amorphous GeTeSe (atomic ratio Ge:Te:Se = 35:29:36)
functional: r2SCAN+rVV10
remark: a learned potential made the glass
mean Born charge (Ge): 2.28 e
mean Born charge (Se): -1.57 e
mean Born charge (Te): -0.79 e